Relaxed structures from a DFT study of N on O's site near the interface of amorphous HfO2 on amorphous In3GaZn2O8

They can include metastable forms and reference structures, such as a clean host or a free molecule. Learned potentials proposed many of the starting structures, and made any amorphous part.

A periodic cell (Ga10Hf40In30NO159Zn20, charge +4, net moment 1 μB), relaxed in r2SCAN:
260
Lattice="11 0 0 0 11 0 0 0 26.6804" pbc="T T T"
In 1.744 9.252 0.245
O 4.379 5.738 0.339
O 5.092 10.995 0.504
Ga 0.861 4.076 0.717
O 3.486 8.259 0.743
In 9.651 1.824 0.909
O 10.531 5.385 0.888
Zn 5.073 1.865 1.047
O 0.429 7.776 1.125
O 7.011 5.295 1.424
Zn 6.935 7.395 1.426
O 7.443 9.638 1.477
O 8.883 7.331 1.643
In 9.657 9.382 1.763
O 0.611 2.611 1.894
O 0.744 10.199 1.905
In 1.912 0.946 1.974
O 1.972 5.043 1.963
In 4.885 9.502 1.954
In 3.68 6.51 2.112
Zn 7.239 0.415 2.219
In 8.9 5.221 2.292
O 9.272 0.394 2.421
O 3.596 2.156 2.414
Zn 5.906 4.115 2.426
Ga 0.758 6.436 2.391
O 6.418 2.265 2.477
O 9.174 3.173 2.749
O 5.411 7.606 2.772
O 3.168 10.415 2.963
Zn 3.032 3.796 3.256
O 2.13 7.291 3.35
O 4.612 5.02 3.502
O 5.818 10.698 3.54
O 10.545 5.833 3.639
In 1.598 9.224 3.697
Zn 4.299 0.881 3.81
Zn 7.751 2.422 3.885
In 0.035 3.398 3.925
O 10.33 9.085 3.893
O 0.773 1.271 4.217
O 7.933 5.585 4.228
In 10.012 0.146 4.418
In 5.826 6.557 4.634
In 9.276 7.35 4.553
O 8.057 0.664 4.837
O 1.885 3.929 4.793
O 7.337 8.048 4.903
In 6.691 9.908 5.271
O 3.615 1.339 5.522
O 7.079 3.068 5.624
O 9.836 3.6 5.638
Ga 8.124 4.605 5.814
O 3.937 6.963 5.758
O 1.933 9.376 5.805
In 1.633 1.036 6.145
In 2.712 5.292 6.113
O 6.367 5.46 6.355
O 10.061 7.743 6.449
O 10.677 0.075 6.472
O 4.876 9.7 6.485
Ga 3.428 8.522 6.585
In 7.746 1.389 6.789
Zn 5.502 3.553 6.823
Zn 0.242 9.191 6.825
Ga 4.402 0.444 6.933
O 7.611 10.32 7.13
O 1.126 5.59 7.411
O 5.739 1.535 7.469
In 10.799 3.985 7.489
O 3.813 4.206 7.483
O 8.869 5.157 7.514
O 2.861 0.306 7.92
O 0.9 2.213 7.86
Ga 9.316 6.944 7.869
Zn 6.36 6.179 8.065
O 9.004 2.181 8.192
O 3.018 8.14 8.404
In 10.419 0.644 8.568
O 7.715 7.481 8.57
O 6.274 3.844 8.734
O 0.423 9.759 8.75
Zn 1.543 6.742 8.923
In 7.232 9.474 8.954
Zn 2.372 1.994 9.116
In 8.211 3.856 9.317
O 10.533 7.077 9.292
Zn 5.924 1.906 9.466
In 4.28 4.503 9.541
In 2.405 9.897 9.508
O 10.241 4.37 9.659
O 9.093 10.111 9.747
O 5.524 6.23 9.785
O 4.117 2.449 9.854
O 6.452 0.148 10.056
O 2.792 5.947 10.257
Ga 10.489 8.868 10.266
In 4.148 7.584 10.543
O 2.162 0.648 10.594
O 10.379 1.257 10.651
Ga 9.895 6.037 10.799
O 1.281 8.336 10.83
O 6.274 8.732 10.776
O 7.663 2.51 10.881
O 1.811 3.204 11.019
In 8.392 0.587 11.123
O 8.157 5.233 11.099
O 3.817 9.537 11.065
In 10.809 3.182 11.266
O 9.186 7.757 11.326
In 7.072 6.956 11.393
Ga 5.466 10.334 11.534
In 3.491 1.981 11.844
Zn 0.795 0.377 11.873
O 4.081 4.114 12.052
In 2.135 4.985 12.065
O 10.932 5.278 12.13
O 10.681 9.884 12.255
O 5.328 1.077 12.378
Zn 7.512 3.661 12.363
O 5.116 6.858 12.477
O 7.686 10.576 12.794
In 1.172 8.4 12.901
O 10.214 2.265 13.168
Ga 4.932 5.182 13.234
In 9.029 8.899 13.151
O 2.216 0.971 13.329
N 9.146 3.051 13.48
O 2.101 6.521 13.489
O 5.096 9.913 13.575
O 6.46 4.317 13.74
O 7.528 7.558 13.716
O 1.272 3.917 13.947
O 10.525 7.558 13.915
Zn 5.685 8.107 13.937
Hf 6.276 0.471 14.225
Zn 3.266 10.462 14.239
O 9.432 4.096 14.261
Hf 0.101 5.644 14.357
O 2.277 8.792 14.647
Hf 1.126 2.1 14.736
O 4.247 5.318 14.956
O 5.126 2.002 15.058
O 8.036 0.424 15.315
O 0.597 10.865 15.274
Zn 8.084 6.73 15.406
Hf 3.071 6.988 15.379
Zn 9.866 0.387 15.562
Hf 5.764 3.945 15.737
O 4.846 8.003 15.656
O 10.48 2.278 15.84
O 9.743 5.787 15.889
O 1.401 5.948 15.967
O 2.424 2.435 16.178
O 3.111 10.793 16.193
O 5.807 10.833 16.166
O 7.442 2.825 16.306
O 6.827 5.518 16.371
Hf 9.257 3.823 16.497
Hf 1.457 9.723 16.702
Hf 4.304 1.273 16.846
O 7.638 8.038 16.882
Hf 5.778 8.975 17.171
Hf 7.677 0.964 17.299
O 4.647 3.452 17.315
O 2.513 7.886 17.28
O 10.786 8.276 17.335
O 9.473 10.74 17.521
O 0.095 4.187 17.595
Hf 0.742 6.525 17.842
Hf 1.964 3.36 17.907
O 9.152 2.112 18.232
O 8.602 4.694 18.175
O 5.896 1.32 18.3
Hf 7.039 6.052 18.336
Hf 9.013 8.825 18.267
O 5.333 7.441 18.422
O 1.276 10.713 18.422
O 4.469 9.94 18.493
O 7.22 10.079 18.475
O 3.315 1.926 18.648
O 2.204 5.18 18.763
O 0.834 2.169 19.079
Hf 10.446 0.597 19.215
O 5.96 4.856 19.343
O 8.347 7.239 19.419
Hf 3.646 8.175 19.431
Hf 5.203 3.049 19.456
Hf 10.022 3.712 19.459
O 10.665 5.888 19.526
O 1.484 7.69 19.669
O 10.014 9.537 19.894
Hf 5.882 10.734 20.032
Hf 2.483 0.695 20.083
O 6.794 2.456 20.482
O 4.487 1.056 20.702
O 9.796 1.962 20.682
O 8.671 4.542 20.707
Hf 1.522 5.765 20.715
O 3.612 6.605 20.697
O 2.679 9.716 20.703
O 5.052 9.059 20.886
O 0.606 0.2 20.965
O 0.466 3.997 21.036
O 4.257 3.715 21.141
Hf 9.272 6.381 21.148
Hf 0.675 9.09 21.178
O 7.314 10.67 21.365
O 2.272 1.932 21.701
O 0.103 7 21.858
Hf 7.477 3.479 21.987
Hf 0.285 2.133 22.095
O 7.999 7.637 22.064
Hf 4.409 5.505 22.255
O 6.418 5.203 22.388
O 2.254 5.635 22.578
Hf 3.886 9.136 22.607
Hf 4.137 2.156 22.651
O 10.204 9.417 22.746
Hf 8.182 9.548 22.665
O 1.942 8.579 22.798
O 4.2 0.03 23.097
O 8.881 5.4 23.069
O 6.186 2.355 23.233
O 8.909 2.62 23.248
O 4.799 7.385 23.276
O 4.041 4.051 23.632
O 0.599 0.668 23.701
O 0.45 3.249 23.801
Hf 7.273 6.594 23.809
Hf 1.365 6.888 23.864
O 8.622 10.927 24.245
O 7.281 8.647 24.268
O 3.213 1.821 24.536
Hf 9.739 4.204 24.525
Hf 7.522 1.706 24.672
Hf 10.51 10.245 24.674
O 6.142 0.183 24.907
O 10.939 5.911 24.897
O 3.729 9.197 24.858
O 5.763 5.799 24.987
O 2.811 6.315 25.081
O 0.591 8.502 25.232
Hf 4.138 0.118 25.252
Hf 1.192 1.886 25.253
O 8.062 3.51 25.473
O 8.411 6.266 25.504
Hf 3.881 4.318 25.605
Hf 4.504 7.386 25.603
Hf 7.29 9.89 26.078
O 10.864 0.547 26.182
O 10.62 3.117 26.178
O 9.299 9.137 26.213
O 5.318 3.138 26.328
O 2.194 3.493 26.269
Zn 6.781 4.691 26.291
Hf 10.047 7.103 26.35
O 2.406 0.315 26.509
O 7.931 0.96 26.636
O 6.053 8.289 26.57

A periodic cell (Ga10Hf40In30NO159Zn20, charge +4, net moment 1 μB), relaxed in r2SCAN:
260
Lattice="11 0 0 0 11 0 0 0 26.6804" pbc="T T T"
O 4.405 5.757 0.335
In 1.759 9.261 0.262
O 5.113 0.007 0.505
Ga 0.87 4.087 0.725
O 3.514 8.281 0.735
In 9.666 1.833 0.924
O 10.542 5.397 0.89
Zn 5.099 1.871 1.072
O 0.45 7.787 1.125
O 7.038 5.311 1.409
Zn 6.947 7.399 1.408
O 7.459 9.672 1.479
O 8.896 7.357 1.597
In 9.666 9.407 1.775
O 0.631 2.614 1.899
O 0.754 10.214 1.913
In 1.932 0.955 1.98
O 1.982 5.069 1.953
In 4.892 9.534 1.97
In 3.683 6.533 2.097
Zn 7.256 0.422 2.281
In 8.922 5.261 2.301
O 3.618 2.155 2.432
Zn 5.929 4.137 2.42
Ga 0.773 6.459 2.405
O 9.286 0.418 2.453
O 6.464 2.291 2.465
O 9.197 3.205 2.735
O 5.424 7.633 2.745
O 3.171 10.425 2.983
Zn 3.052 3.812 3.24
O 2.148 7.324 3.345
O 4.618 5.048 3.465
O 5.816 10.727 3.56
O 10.55 5.9 3.654
In 1.589 9.248 3.724
Zn 4.278 0.886 3.869
Zn 7.785 2.46 3.885
In 0.036 3.394 3.937
O 10.325 9.111 3.897
O 7.943 5.653 4.2
O 0.769 1.281 4.264
In 10.013 0.155 4.476
In 5.8 6.621 4.6
In 9.272 7.396 4.593
O 1.884 3.951 4.752
O 8.058 0.699 4.86
O 7.322 8.103 4.928
In 6.68 9.961 5.316
O 3.621 1.369 5.574
O 7.077 3.116 5.601
O 9.801 3.621 5.612
O 3.897 6.997 5.743
Ga 8.11 4.67 5.79
O 1.885 9.393 5.827
In 2.647 5.328 6.085
In 1.62 1.101 6.208
O 6.335 5.51 6.26
O 10.654 0.126 6.548
O 9.956 7.905 6.503
O 4.842 9.748 6.48
Ga 3.402 8.554 6.577
In 7.766 1.478 6.802
Zn 5.504 3.599 6.767
Zn 0.238 9.263 6.925
Ga 4.411 0.488 7.014
O 7.588 10.418 7.179
O 3.803 4.22 7.383
O 1.051 5.549 7.385
O 5.749 1.646 7.496
In 10.659 3.979 7.534
O 8.832 5.261 7.459
O 2.817 0.354 7.92
O 0.859 2.249 7.942
Ga 9.201 7.022 7.869
Zn 6.309 6.195 7.982
O 9.072 2.331 8.139
O 2.895 8.144 8.367
In 10.35 0.704 8.665
O 6.303 4.231 8.682
O 7.597 7.558 8.688
Zn 1.442 6.742 8.858
O 0.433 9.851 8.889
In 7.085 9.648 9.005
Zn 2.31 2.024 9.203
O 10.467 7.112 9.23
In 4.291 4.525 9.401
Zn 5.741 1.568 9.512
In 8.06 3.696 9.526
In 2.541 9.907 9.483
O 5.266 6.509 9.626
O 5.294 10.659 9.583
O 10.081 4.363 9.733
O 4.099 2.52 9.842
O 8.999 10.256 9.795
O 2.656 5.72 10.164
Ga 10.494 8.907 10.288
O 7.384 1.965 10.428
O 2.317 0.585 10.633
Ga 9.884 6.062 10.735
In 3.736 7.402 10.709
O 10.419 1.296 10.849
In 6.943 7.051 10.847
O 1.307 8.105 10.781
O 1.738 3.074 11.063
O 6.617 9.029 11.088
O 8.08 5.333 11.157
O 9.185 7.769 11.253
In 8.51 0.588 11.439
In 10.749 3.26 11.399
O 3.6 9.294 11.388
Ga 5.225 10.206 11.486
Zn 0.9 0.35 11.867
In 3.568 1.96 11.853
O 4.036 4.045 12.133
In 2.116 4.87 12.051
O 10.954 5.383 12.1
O 10.754 9.811 12.146
O 5.368 0.918 12.288
O 5.149 6.781 12.388
In 1.227 8.339 12.846
N 9.326 3.077 13.03
O 7.877 10.469 13.049
Zn 7.898 5.283 13.123
In 9.025 8.728 13.105
Ga 4.932 5.139 13.237
O 2.284 0.91 13.343
O 8.586 2.059 13.271
O 2.155 6.443 13.459
O 5.181 9.848 13.64
O 1.114 3.749 13.841
O 6.444 4.305 13.798
O 7.616 7.24 13.761
Zn 5.77 8.006 13.841
O 10.569 7.524 13.905
O 9.277 4.101 13.994
Hf 6.343 0.425 14.233
Zn 3.357 10.359 14.241
Hf 0.13 5.597 14.316
O 2.28 8.747 14.628
Hf 1.245 1.974 14.796
O 4.224 5.271 14.969
O 5.148 1.968 15.053
O 0.591 10.86 15.285
Hf 3.102 6.958 15.365
O 8.011 0.3 15.478
Zn 9.837 0.344 15.511
O 10.444 2.257 15.598
Zn 8.111 6.72 15.583
O 4.905 7.945 15.608
Hf 5.768 3.914 15.753
O 9.72 5.652 15.769
O 1.401 5.933 15.938
O 2.476 2.462 16.193
O 3.081 10.805 16.171
O 5.768 10.792 16.164
O 7.447 2.791 16.337
O 6.79 5.501 16.432
Hf 9.273 3.736 16.452
Hf 1.468 9.694 16.706
Hf 4.342 1.23 16.849
O 7.675 8.056 16.898
Hf 5.793 8.938 17.147
O 4.649 3.42 17.349
O 2.539 7.867 17.258
O 10.801 8.233 17.332
Hf 7.713 0.936 17.367
O 0.149 4.116 17.546
O 9.528 10.719 17.571
Hf 0.813 6.519 17.849
Hf 2.03 3.353 17.942
O 8.656 4.678 18.123
O 9.247 2.111 18.169
O 5.91 1.28 18.319
Hf 9.047 8.815 18.3
Hf 7.056 6.002 18.388
O 5.366 7.412 18.424
O 1.307 10.68 18.426
O 4.493 9.905 18.48
O 7.243 10.055 18.484
O 3.342 1.871 18.65
O 2.248 5.175 18.767
O 0.89 2.152 19.095
Hf 10.5 0.582 19.225
Hf 10.064 3.71 19.428
O 5.984 4.814 19.389
O 8.374 7.216 19.429
Hf 5.224 3.002 19.478
O 10.711 5.874 19.499
Hf 3.692 8.159 19.451
O 1.536 7.679 19.664
O 10.052 9.508 19.921
Hf 5.904 10.705 20.036
Hf 2.513 0.685 20.11
O 6.844 2.432 20.468
O 4.522 1.046 20.712
O 9.825 1.963 20.657
O 8.691 4.541 20.661
Hf 1.559 5.757 20.728
O 3.647 6.577 20.703
O 2.712 9.708 20.716
O 5.078 9.035 20.89
O 0.632 0.189 20.981
O 0.491 3.997 21.028
Hf 9.311 6.365 21.147
O 4.28 3.696 21.154
Hf 0.709 9.078 21.195
O 7.345 10.648 21.354
O 2.294 1.927 21.716
O 0.143 6.992 21.844
Hf 7.521 3.474 21.972
Hf 0.298 2.134 22.103
O 8.043 7.625 22.061
Hf 4.444 5.494 22.271
O 6.452 5.194 22.384
O 2.282 5.627 22.589
Hf 3.914 9.134 22.626
Hf 4.164 2.152 22.669
Hf 8.223 9.536 22.662
O 1.975 8.571 22.81
O 10.246 9.403 22.756
O 8.917 5.381 23.04
O 4.224 0.033 23.102
O 6.223 2.353 23.211
O 8.958 2.614 23.224
O 4.826 7.379 23.275
O 4.075 4.046 23.648
O 0.618 0.677 23.704
O 0.479 3.257 23.801
Hf 7.306 6.59 23.805
Hf 1.397 6.884 23.88
O 8.654 10.926 24.225
O 7.311 8.647 24.257
O 3.236 1.821 24.549
Hf 9.767 4.215 24.527
Hf 7.561 1.7 24.652
Hf 10.536 10.248 24.684
O 6.167 0.193 24.905
O 10.969 5.911 24.902
O 3.765 9.2 24.851
O 5.796 5.804 24.985
O 2.841 6.318 25.086
O 0.618 8.505 25.236
Hf 4.162 0.12 25.264
Hf 1.212 1.893 25.26
O 8.069 3.519 25.431
O 8.453 6.258 25.476
Hf 3.896 4.327 25.621
Hf 4.54 7.393 25.605
Hf 7.317 9.908 26.082
O 10.889 0.553 26.187
O 10.631 3.123 26.179
O 9.321 9.154 26.209
O 2.206 3.501 26.277
Zn 6.8 4.678 26.29
O 5.326 3.154 26.355
Hf 10.067 7.118 26.356
O 2.429 0.316 26.515
O 7.974 0.972 26.608
O 6.087 8.302 26.556

A periodic cell (Ga10Hf40In30NO159Zn20, charge +2, net moment 1 μB), relaxed in r2SCAN:
260
Lattice="11 0 0 0 11 0 0 0 26.6804" pbc="T T T"
In 1.727 9.245 0.243
O 4.366 5.747 0.336
O 5.077 0.003 0.495
Ga 0.845 4.078 0.732
O 3.473 8.263 0.731
In 9.643 1.828 0.922
O 10.517 5.394 0.914
Zn 5.068 1.861 1.047
O 0.411 7.785 1.138
O 7.017 5.305 1.428
Zn 6.916 7.392 1.408
O 7.41 9.658 1.482
O 8.86 7.343 1.637
In 9.617 9.392 1.767
In 1.9 0.95 1.922
O 0.6 2.609 1.916
In 4.877 9.504 1.939
O 0.701 10.219 1.888
O 1.958 5.06 1.957
In 3.655 6.523 2.104
Zn 7.217 0.429 2.249
In 8.89 5.247 2.33
O 9.241 0.406 2.438
O 3.583 2.148 2.405
Zn 5.871 4.12 2.369
Ga 0.733 6.439 2.404
O 6.425 2.285 2.46
O 9.171 3.199 2.785
O 5.394 7.608 2.758
O 3.127 10.406 2.916
Zn 3.016 3.797 3.227
O 2.108 7.315 3.337
O 4.603 5.019 3.474
O 5.767 10.716 3.538
O 10.517 5.879 3.668
In 1.535 9.244 3.662
Zn 4.215 0.855 3.826
Zn 7.716 2.483 3.899
O 10.27 9.091 3.891
In 0.002 3.379 3.997
O 0.672 1.283 4.293
O 7.915 5.605 4.28
In 9.938 0.135 4.457
In 5.802 6.551 4.622
In 9.231 7.374 4.599
O 1.873 3.955 4.745
O 7.989 0.707 4.836
O 7.28 8.079 4.901
In 6.625 9.935 5.286
O 3.465 1.277 5.506
O 7.06 3.145 5.634
O 9.807 3.625 5.714
O 3.894 6.944 5.695
O 1.823 9.371 5.752
Ga 8.131 4.649 5.896
In 2.652 5.279 6.115
In 1.524 0.978 6.223
O 6.356 5.533 6.412
O 4.784 9.678 6.418
O 10.575 0.003 6.514
O 9.907 7.763 6.53
Ga 3.327 8.5 6.499
In 7.679 1.439 6.787
Zn 5.508 3.607 6.836
Ga 4.284 0.402 6.916
Zn 0.213 9.126 6.902
O 7.554 10.368 7.135
O 5.62 1.579 7.271
O 1.051 5.481 7.39
O 3.889 4.351 7.473
O 8.779 5.138 7.633
In 10.674 3.936 7.656
O 2.774 0.24 7.935
O 0.799 2.153 7.91
Ga 9.152 6.931 7.942
Zn 6.055 6.399 8.006
O 2.798 8.077 8.227
O 8.886 2.175 8.253
In 10.287 0.574 8.583
O 7.548 7.538 8.685
O 0.418 9.714 8.807
Zn 1.497 6.674 8.854
O 6.209 3.626 8.975
In 7.145 9.629 9.007
Zn 5.566 1.754 9.27
O 10.484 7.007 9.251
Zn 2.071 1.901 9.356
In 2.479 9.765 9.5
In 8.139 3.673 9.621
In 4.233 4.479 9.561
O 5.255 6.392 9.73
O 9.057 10.091 9.748
O 5.667 10.937 9.68
O 3.873 2.466 9.83
O 10.204 4.255 9.812
O 2.585 5.696 10.227
Ga 10.54 8.772 10.254
O 10.443 1.238 10.549
O 2.273 0.445 10.708
Ga 9.907 5.952 10.782
O 1.358 8.145 10.793
In 6.964 7.048 10.96
O 8.089 5.359 11.064
In 3.707 7.233 11.098
O 6.718 9.049 11.079
O 3.818 9.242 11.109
O 1.637 2.964 11.238
O 9.267 7.692 11.302
Ga 5.335 10.252 11.465
In 9.015 0.139 11.591
In 10.601 3.042 11.636
N 8.27 2.908 11.735
In 3.541 1.932 11.887
Zn 0.914 0.415 12.027
O 4.055 4.104 12.043
In 2.028 4.802 12.135
O 10.722 9.768 12.108
O 7.812 1.764 12.221
O 10.864 5.251 12.222
O 5.347 0.948 12.302
O 5.335 6.774 12.45
In 1.252 8.355 12.862
Zn 8.044 4.41 12.974
O 2.582 6.64 13.137
O 10.667 1.491 13.16
Ga 4.957 5.133 13.249
In 9.069 8.545 13.211
O 8.026 10.341 13.215
O 2.485 0.926 13.474
O 5.212 9.843 13.58
O 6.388 4.194 13.827
O 7.633 7.295 13.929
O 10.703 7.475 13.948
Zn 5.882 8.053 13.938
O 1.21 3.9 13.962
Hf 6.358 0.463 14.183
Zn 3.425 10.379 14.308
O 9.211 4.563 14.473
Hf 10.982 5.542 14.453
O 2.256 8.79 14.636
Hf 1.161 2.009 14.728
Zn 9.789 0.679 14.834
O 4.261 5.318 14.97
O 5.181 1.963 15.098
O 8.036 0.618 15.379
Hf 3.145 7.023 15.357
O 0.492 10.925 15.358
Zn 8.226 6.649 15.62
O 4.909 8 15.633
O 10.463 2.423 15.713
Hf 5.773 3.929 15.793
O 1.495 5.924 15.845
O 5.842 10.769 16.122
O 2.45 2.38 16.207
O 3.112 10.736 16.237
O 9.991 5.957 16.29
O 7.436 2.883 16.441
O 6.842 5.502 16.448
Hf 9.252 3.853 16.497
Hf 1.379 9.738 16.694
Hf 4.329 1.208 16.84
O 7.662 8.018 16.969
Hf 5.815 8.966 17.178
Hf 7.769 0.974 17.329
O 2.515 7.873 17.255
O 4.586 3.459 17.359
O 10.811 8.318 17.361
O 0.155 4.14 17.606
O 9.473 10.734 17.628
Hf 0.648 6.441 17.684
Hf 2.049 3.346 17.908
O 9.246 2.135 18.221
O 8.621 4.693 18.236
O 5.925 1.299 18.292
Hf 9.041 8.845 18.309
Hf 7.044 6.044 18.396
O 5.32 7.422 18.42
O 4.488 9.936 18.496
O 7.219 10.061 18.502
O 1.296 10.697 18.455
O 3.357 1.878 18.66
O 2.197 5.212 18.72
O 0.906 2.163 19.117
Hf 10.488 0.599 19.213
Hf 5.222 3.01 19.445
O 5.97 4.832 19.396
Hf 3.618 8.18 19.378
Hf 10.066 3.717 19.45
O 10.684 5.899 19.509
O 8.349 7.239 19.474
O 1.495 7.738 19.715
O 10.025 9.523 19.963
Hf 5.902 10.723 20.029
Hf 2.501 0.693 20.091
O 6.83 2.435 20.476
Hf 1.538 5.803 20.648
O 4.519 1.063 20.717
O 9.823 1.969 20.688
O 8.723 4.535 20.747
O 3.631 6.609 20.663
O 2.715 9.726 20.726
O 5.078 9.056 20.887
O 0.632 0.206 20.991
O 0.499 4.013 21.039
O 4.276 3.699 21.137
Hf 9.296 6.385 21.142
Hf 0.7 9.095 21.18
O 7.327 10.675 21.382
O 2.298 1.937 21.718
O 0.111 7.003 21.874
Hf 7.486 3.48 21.97
Hf 0.314 2.155 22.075
O 8.013 7.635 22.083
Hf 4.411 5.503 22.213
O 6.424 5.205 22.387
O 2.271 5.65 22.54
Hf 4.151 2.161 22.648
Hf 3.906 9.136 22.584
Hf 8.2 9.545 22.665
O 1.962 8.577 22.816
O 10.217 9.414 22.78
O 4.199 0.033 23.102
O 8.883 5.414 23.095
O 6.196 2.363 23.239
O 8.906 2.629 23.255
O 4.811 7.377 23.271
O 4.046 4.064 23.624
O 0.607 0.677 23.711
O 0.447 3.258 23.808
Hf 7.27 6.599 23.801
Hf 1.361 6.877 23.827
O 7.279 8.659 24.272
O 8.624 10.932 24.252
Hf 9.736 4.213 24.524
O 3.222 1.839 24.551
Hf 7.532 1.715 24.665
Hf 10.514 10.255 24.677
O 6.14 0.198 24.909
O 10.942 5.914 24.91
O 3.741 9.198 24.854
O 5.766 5.802 24.996
O 2.81 6.309 25.063
Hf 4.135 0.118 25.24
Hf 1.186 1.901 25.25
O 0.582 8.503 25.237
O 8.065 3.513 25.484
O 8.402 6.281 25.517
Hf 3.872 4.325 25.595
Hf 4.497 7.385 25.585
Hf 7.282 9.902 26.074
O 10.859 0.571 26.189
O 10.615 3.132 26.193
O 9.292 9.15 26.224
O 2.189 3.5 26.284
Zn 6.791 4.706 26.288
O 5.312 3.169 26.36
Hf 10.042 7.109 26.352
O 2.396 0.306 26.497
O 7.931 0.967 26.635
O 6.039 8.301 26.567
